DFT results

(100) NNi2Si2Sr surface (I4/mmm, No. 139), 9.5-Å-thick slab; HSE06; theoretical bandgap energy 0.00 eV
LaNiO6At (P312), neutral H interstitial, 27-atom cell; AM05+U (remark: doubtful: differences from other cells or methods may come from unequal k-meshes, smearings or other settings); maximum site-projected spin moment 0.213 Bohr magnetons
(001) GaPdY surface (Pnma, No. 62), 15.0-Å-thick slab; PBEsol; WF 3.23 eV
TaSnS4 (P21/m); rVV10 (remark: without LO-TO splitting); maximum zone-center phonon frequency (no LO-TO splitting) 350 cm-1
zincite (OZn); HSE06; a-axis lattice constant 3.250 Å; lattice constant c 5.222 Å [lab value: a = 3.249, c = 5.207 Å (wurtzite, 300 K)]
Nb3Sb2Te5 (I-43m, No. 217), sulfur substitutional on tellurium (4-fold site), 1 of 20 replaced; PBEsol; substitution energy -0.06 eV
Hf3Te2 (I4/mmm), Sc substituting for Hf (10-fold site), 1 in 15; r²SCAN+D3(BJ); density of states within about 0.4 eV of the Fermi energy 0.548 states/eV per atom
(11-20) CdCl6KSb surface (P312, No. 149), 3.4-Å-thick slab; PBEsol; specific surface energy 0.20 J m⁻²
Ag2HfW2Zr (Imma, No. 74); HSE06; density of states within about 0.4 eV of the Fermi energy 0.383 states/eV per atom
Ca4Mg5Sc (P4/mmm, No. 123); MACE-MPA-0 (machine-learned potential); formation enthalpy -0.06 eV atom⁻¹
Cu3Au-type InPt3, antimony substitutional on platinum, 1 of 24 replaced; HSE06; substitution energy -0.58 eV
Pt3Se4Te2, bismuth substitutional on platinum (next to 3 Se and 3 Te) in a sheet, 1 of 9 replaced; TM (remark: doubtful); electron affinity (EA) 4.71 eV